Relaxed structures from a DFT study of interstitial H near the interface of amorphous Al2O3 on amorphous Si3N4

They can include metastable forms and reference structures, such as a clean host or a free molecule. Learned potentials proposed many of the starting structures, and made any amorphous part.

A periodic cell (Al104HN144O156Si108, charge -1), relaxed in HSE06:
513
Lattice="11 11 0 -11 11 0 0 0 22.616" pbc="T T T"
Si 0.887 6.175 0.125
O 0.129 4.713 0.207
N 4.55 4.791 0.228
Si -5.15 12.106 0.233
Si 5.859 12.105 0.231
N -4.37 13.644 0.214
N 6.607 13.658 0.212
Si 0.892 17.152 0.166
O 0.138 15.69 0.253
N 4.529 15.814 0.282
N -0.243 1.905 0.398
N 0.112 10.193 0.434
N -0.252 12.883 0.446
N 0.144 21.208 0.432
O -0.002 7.476 0.509
O 0.041 18.49 0.52
Al 2.007 9.863 0.627
Si -0.868 8.848 0.723
Si -4.984 15.163 0.744
Si -0.84 19.858 0.704
N 2.303 3.191 0.764
Al -8.979 9.868 0.757
N 2.312 14.149 0.816
Si 6.008 15.177 0.757
Al -2.171 2.357 0.96
Al -2.187 13.333 0.97
N 2.232 5.994 1.124
O -2.392 11.532 1.123
O 8.651 11.554 1.095
Si 3.177 12.647 1.104
Si -7.813 12.716 1.064
Si 3.176 4.581 1.24
Si 3.368 7.268 1.239
N 2.211 16.976 1.206
N 6.929 9.135 1.347
N 1.969 11.531 1.313
N -9.016 11.588 1.33
Si 3.163 15.552 1.303
N -4.093 9.088 1.404
Si 3.305 18.271 1.426
Si 0.315 0.632 1.502
Si 0.314 11.59 1.546
N -2.206 17.009 1.643
N -2.238 6.03 1.659
N 2.569 8.64 1.79
N -4.927 11.535 1.812
N 6.127 11.567 1.819
N -8.512 8.646 2.028
Si -3.493 10.666 2.006
Si 7.553 10.678 1.97
N 4.774 6.962 2.207
N -4.56 4.631 2.339
N -1.503 8.967 2.274
N -4.548 15.635 2.319
N -1.479 19.972 2.252
N -6.318 6.947 2.411
Si -5.155 8.306 2.541
Si 5.885 8.322 2.459
N -6.94 12.865 2.533
Si -2.372 7.479 2.621
N 3.988 12.682 2.627
Si -2.315 18.461 2.603
N -2.153 3.157 2.674
Si -2.848 4.733 2.662
N -2.159 14.139 2.681
Si -2.837 15.72 2.654
N 3.699 4.487 2.935
Si 4.972 11.294 3.048
N 3.71 15.366 2.977
N -0.059 0.301 3.134
Si 5.124 5.47 3.11
N 4.812 9.513 3.09
N -6.171 9.553 3.132
Si -6.116 11.374 3.053
N -0.066 11.252 3.18
Si 5.101 16.397 3.18
N 7.12 7.474 3.309
Si 3.157 9.055 3.341
N -3.924 7.448 3.362
Si -7.813 9.266 3.466
Si -1.303 10.096 3.621
Si 9.717 10.112 3.583
N 8.114 10.764 3.629
N -2.911 10.751 3.658
Si -7.61 13.941 3.69
Si 3.37 13.819 3.757
N 1.698 2.507 3.939
N -8.126 10.944 3.887
H 2.367 6.872 3.963
N -1.537 7.2 4.049
Si -9.648 11.834 4.035
N 1.696 13.362 4.014
N -1.482 18.175 4.027
N 0.369 4.947 4.103
N 2.693 10.551 4.071
N 0.364 15.843 4.134
Si 1.345 11.667 4.161
Si -2.141 3.095 4.429
N -2.571 4.957 4.446
N 2.693 7.731 4.397
Si -2.139 14.088 4.439
N -2.57 15.959 4.435
N 5.61 11.633 4.577
N -5.391 11.703 4.55
N 5.694 5.705 4.74
Si -0.848 5.819 4.695
Si -3.764 6.414 4.728
Si -0.827 16.777 4.686
Si -3.743 17.448 4.684
N -5.303 5.612 4.794
Si 0.717 3.575 4.936
Si -3.787 11.429 4.99
Si 7.233 11.417 4.976
Si 0.716 14.477 4.983
N -8.249 8.798 5.12
N -0.971 9.493 5.212
N -0.941 20.485 5.152
N -3.337 13.197 5.285
N 7.678 13.179 5.272
N -6.96 13.811 5.316
N 4.031 13.72 5.376
N -0.756 2.8 5.467
N -0.78 13.756 5.503
Si -1.673 7.961 5.588
Si -8.267 10.498 5.591
Si -1.643 18.952 5.565
N -9.824 11.236 5.658
Si 2.666 10.284 5.829
N 1.154 11.215 5.82
Si 4.877 12.304 5.934
Si -6.107 12.409 5.886
N -3.365 7.466 6.014
N -3.342 18.486 5.975
Si 2.868 7.884 6.096
N -0.735 6.69 6.212
N -0.725 17.664 6.199
N 7.242 10.307 6.341
Si -0.112 21.417 6.345
Si 5.179 5.643 6.364
N -3.805 10.303 6.362
Si 5.179 16.5 6.414
N 1.513 3.753 6.457
Si -0.15 10.404 6.45
N 1.499 14.675 6.516
Si 2.941 18.829 6.486
Si 3.189 3.501 6.646
N 4.56 7.413 6.636
N -7.19 11.309 6.615
N -6.391 7.212 6.721
N 3.813 11.222 6.689
Si 3.17 14.378 6.72
Si -3.843 13.945 6.792
Si 7.169 13.888 6.793
N 3.752 5.056 6.934
N 9.757 11.516 7.032
N 3.769 15.919 7.041
Si -0.953 2.184 7.145
Si -3.809 8.664 7.106
Si 7.203 8.671 7.09
N -1.299 11.51 7.098
N 1.854 6.916 7.229
N 6.06 12.617 7.184
N -4.96 12.669 7.174
Si -0.989 13.172 7.188
N -4.759 15.436 7.222
N 6.267 15.364 7.244
N 1.842 17.726 7.237
Si 8.384 10.702 7.549
Si 0.185 6.582 7.582
Si -2.671 10.699 7.583
Si 0.164 17.513 7.582
N 0.466 20.426 7.612
N -2.236 9.014 7.74
N 8.803 9.008 7.685
N 0.429 9.44 7.738
N -2.372 2.9 7.787
N -7.806 8.987 7.829
N -2.397 13.928 7.801
Si 0.905 3.958 8.073
N -7.498 13.586 8.083
Si 0.872 14.919 8.128
Si 2.944 5.942 8.16
Si -6.451 7.988 8.236
Si 4.528 8.076 8.203
Si -7.478 11.891 8.203
N 3.498 13.479 8.155
Si 2.933 16.816 8.231
Si 3.511 11.755 8.291
N 0.27 2.418 8.428
N -0.281 5.094 8.42
N 6.194 8.434 8.543
N 3.342 9.2 8.495
N 0.204 13.409 8.501
N -0.296 16.083 8.472
N -4.831 8.423 8.562
Si -9.16 9.683 8.619
Si -0.819 19.88 8.626
Si -0.867 8.874 8.711
Si 1.796 9.71 8.792
N -8.957 11.359 8.796
Si 6.276 12.133 8.832
Si -4.758 12.163 8.824
N 1.985 11.387 8.896
N 2.174 4.669 8.981
N -0.395 7.351 9.02
Si -4.978 15.123 9.003
Si 6.025 15.069 9.014
N -0.335 18.374 8.983
N -3.435 11.072 9.073
N 7.636 11.076 9.05
N 2.148 15.581 9.063
N 3.907 6.849 9.32
Si -2.698 3.282 9.442
N -6.254 11.538 9.377
N 4.796 11.54 9.432
N 3.808 17.876 9.384
N -3.512 4.854 9.541
N -4.311 13.608 9.544
Si -2.725 14.298 9.46
N -3.505 15.869 9.549
Si 3.26 3.496 9.552
N 6.726 13.582 9.555
Si 3.257 14.407 9.6
Si 1.184 1.585 9.652
Si 1.134 12.59 9.728
Si -0.393 5.972 9.933
N -6.33 15.327 10.001
N 4.663 15.306 10.002
Si -0.402 17.029 9.956
N -1.047 20.851 9.957
N -1.142 9.8 10.064
Si -4.836 8.468 10.296
Si 6.234 8.484 10.284
N 1.615 20.186 10.251
N 1.507 9.185 10.403
Si 8.421 10.377 10.437
Al 3.145 8.273 10.491
Si -2.67 10.372 10.469
N 2.327 2.519 10.586
Al -7.946 8.132 10.681
N 2.309 13.489 10.677
N -1.628 3.12 10.778
O -4.726 6.774 10.842
O 6.322 6.798 10.838
N -6.331 9.134 10.821
N -1.683 14.12 10.814
Si -3.39 5.745 10.889
Si -6.454 10.881 10.937
Si -3.347 16.769 10.89
Si 0.327 21.109 10.946
N 0.295 0.896 10.967
Al 4.535 5.882 10.96
O -1.758 5.976 10.99
N 4.807 9.153 10.977
Si 0.239 10.104 11.04
Si 4.647 10.889 10.975
N 0.209 11.892 11.007
Al 4.532 16.814 11.024
O -1.763 17.122 10.953
O 0.717 5.829 11.06
O 0.738 16.931 11.068
N -3.565 9.07 11.225
N 7.541 9.076 11.186
Si -1.138 1.672 11.575
Si -1.22 12.652 11.582
N -2.425 11.505 11.678
N 8.685 11.489 11.673
O 3.435 7.016 11.836
O -7.787 11.16 11.892
O 3.412 17.919 11.933
O 3.313 11.135 11.971
N -5.362 11.435 12.14
N 5.724 11.498 12.141
Al -1.707 4.256 12.24
Al -8.386 12.812 12.274
Al 2.663 12.777 12.338
O -3.395 5.007 12.425
Al -1.775 15.094 12.384
O -3.367 16.011 12.43
O 0.019 20.642 12.418
O -0.062 9.749 12.542
O 4.922 5.229 12.766
Al 0.956 5.832 12.763
O 4.927 16.203 12.81
Al 0.951 16.816 12.769
Al -3.688 11.333 12.914
Al 7.385 11.343 12.896
Al -3.73 8.485 12.997
Al 7.298 8.494 12.959
O -7.033 13.795 13.068
O 3.997 13.781 13.125
O -1.109 2.397 13.166
O -1.227 13.381 13.192
O 1.953 4.445 13.338
O -0.454 4.8 13.287
O -0.434 15.742 13.262
Al 4.267 7.303 13.396
Al -6.275 10.247 13.405
Al 4.733 10.243 13.359
Al -5.7 12.768 13.436
O 1.979 15.455 13.375
Al -6.721 7.251 13.466
O -4.859 7.255 13.488
O 6.152 7.28 13.463
Al 5.369 12.771 13.457
O 1.43 1.727 13.706
O 1.121 7.238 13.69
O 1.417 12.722 13.726
O 1.134 18.209 13.711
Al -1.056 20.747 13.695
Al -4.533 5.503 13.817
O -2.155 8.285 13.827
Al -1.111 9.746 13.82
Al -4.55 16.535 13.788
O -2.114 19.293 13.789
Al 0.551 3.373 13.886
Al 3.654 4.439 13.901
O -7.093 8.864 13.893
O -4.415 9.866 13.921
O 6.638 9.878 13.894
Al 0.604 14.378 13.92
O 3.942 8.884 13.973
O -3.972 12.795 13.952
O 7.104 12.798 13.957
Al 3.671 15.412 13.958
O 8.765 10.936 14.245
O -2.307 10.94 14.275
O -6.552 11.593 14.493
O 4.508 11.584 14.486
O 3.768 6.197 14.709
Al -2.234 12.748 14.842
Al 8.811 12.745 14.829
O 3.803 17.179 14.792
O 0.274 20.872 14.889
Al 0.862 8.203 15.027
O 0.231 9.862 14.992
Al -10.004 11.553 15.029
Al 0.877 19.209 15.022
O -3.163 5.977 15.088
Al 0.974 11.544 15.055
O -5.063 15.324 15.139
O -3.144 16.996 15.066
O 5.939 15.285 15.155
Al -2.208 7.423 15.414
Al -2.183 18.441 15.379
O -2.256 3.434 15.518
O -2.27 14.45 15.506
O 3.388 3.711 15.644
Al -3.561 10.287 15.58
Al 7.475 10.279 15.55
O -0.492 1.277 15.71
O 0.532 3.597 15.674
O -0.524 12.276 15.707
O 0.535 14.588 15.702
O 3.377 14.691 15.684
O -0.494 7.376 15.951
O -0.475 18.396 15.959
O -8.683 11.139 16.11
O 2.325 11.142 16.101
Al -3.545 4.57 16.18
Al 3.104 6.778 16.192
O 2.175 8.278 16.2
Al -6.772 11.284 16.213
Al 4.254 11.254 16.187
Al -3.555 15.598 16.157
O 2.19 19.287 16.202
O -2.907 8.788 16.34
O 8.118 8.786 16.324
Al 3.094 17.77 16.254
O -2.862 11.888 16.443
O 8.171 11.872 16.423
O -4.999 10.705 16.471
O 6.04 10.678 16.483
Al -6.058 14.491 16.495
Al 4.942 14.461 16.512
O 1.761 5.695 16.597
O 1.749 16.691 16.617
Al -0.933 3.574 16.662
Al 1.965 3.938 16.66
Al -0.951 14.59 16.661
Al 1.959 14.936 16.704
O -6.143 12.787 16.893
O 4.888 12.755 16.883
Al 0.164 6.284 17.174
Al 2.313 9.724 17.248
Al 0.166 17.308 17.2
Al -8.692 9.73 17.264
Al 9.918 11.806 17.349
Al -4.407 12.327 17.307
Al 6.631 12.315 17.289
O -4.211 14.21 17.341
O -1.222 5.186 17.365
Al -1.105 11.819 17.358
O 6.811 14.195 17.357
O -1.209 16.199 17.376
O -4.178 16.679 17.548
O -4.208 5.671 17.567
O 4.187 6.808 17.578
O -7.045 10.129 17.598
O 3.97 10.1 17.563
O 4.149 17.818 17.66
O -1.401 2.48 17.976
O -1.421 13.497 17.967
O -1.458 10.205 18.066
O 9.568 10.189 18.058
O -6.459 15.186 18.094
O 4.55 15.153 18.105
Al -5.154 6.967 18.236
Al 5.864 6.978 18.181
Al -2.802 8.958 18.231
Al 8.222 8.952 18.215
O 1.504 3.409 18.285
O -4.65 8.606 18.3
O 6.384 8.605 18.286
O 1.509 14.413 18.33
O 0.49 0.792 18.355
O 0.462 11.818 18.37
O 1.318 9.284 18.586
Al -5.594 10.103 18.617
Al 5.445 10.113 18.555
O 1.332 20.252 18.602
Al -4.689 15.35 18.743
O 0.777 6.434 18.799
O -2.046 7.437 18.814
O -4.309 11.386 18.848
O 6.736 11.392 18.834
Al 6.311 15.326 18.751
O 0.799 17.429 18.827
O -2.016 18.438 18.816
Al 3.677 6.179 19.209
Al -0.038 10.293 19.287
Al -1.792 16.748 19.346
Al 3.662 17.204 19.297
Al -0.022 21.277 19.28
Al 1.484 1.907 19.404
Al -1.804 5.757 19.353
Al 1.471 12.903 19.437
Al -1.786 3.143 19.532
Al -1.793 14.138 19.535
O -3.081 4.455 19.6
Al -6.983 14.365 19.646
O -3.077 15.457 19.59
O -7.728 12.785 19.691
O 3.268 12.779 19.706
Al 4.017 14.36 19.657
O -0.653 4.456 19.777
O -5.628 6.145 19.838
O 5.39 6.138 19.781
Al 1.277 7.822 19.823
O -0.648 15.441 19.783
Al 1.099 4.811 19.915
O 3.094 7.701 19.866
Al 1.102 15.787 19.946
Al 1.274 18.808 19.868
O 2.941 4.789 19.959
O 2.948 15.779 19.99
O 3.082 18.7 20.003
O -2.999 9.432 20.081
O 8.015 9.434 20.088
O 4.564 10.161 20.105
O -6.482 10.143 20.156
O -5.297 14.422 20.178
O 5.703 14.412 20.193
Al -3.108 11.27 20.303
Al 7.911 11.28 20.293
O -0.14 8.771 20.391
O 9.803 11.248 20.45
O -2.894 13.066 20.355
O 8.128 13.075 20.376
O -0.129 19.771 20.41
O -1.219 11.248 20.47
Al -1.788 8.165 20.597
Al -1.776 19.155 20.592
O -9.582 11.512 20.691
O 1.393 11.518 20.705
O 1.054 3.127 20.898
Al 3.355 11.323 20.932
O 1.057 14.121 20.942
Al -7.665 11.33 20.956
O 1.145 6.318 21.137
O -1.916 6.432 21.072
Al 4.124 8.669 21.058
O -1.897 17.423 21.067
Al -6.893 8.685 21.179
Al -3.778 14.385 21.216
Al 7.223 14.39 21.223
O 1.146 17.281 21.175
O 5.941 8.072 21.441
O -5.093 8.077 21.482
Al -0.046 0.492 21.693
Al -0.07 11.495 21.718
Al 5.358 6.294 21.785
O 2.867 9.72 21.755
O -4.241 11.031 21.803
O 6.772 11.052 21.789
Al -5.679 6.316 21.863
O -8.116 9.748 21.89
Al 7.085 9.224 22.142
O -4.164 5.249 22.213
Al -3.939 9.213 22.198
O -4.141 16.225 22.182
O -2.212 3.727 22.288
O 3.904 7.346 22.296
O -2.135 8.744 22.285
O -2.194 14.7 22.273
O -2.104 19.744 22.274
N 4.204 12.133 22.428
N -6.795 12.177 22.399
Al -2.286 5.482 22.519
O -7.087 7.421 22.501
Al -2.268 16.455 22.505
Si 0.811 3.231 22.554
Si 0.813 14.202 22.602
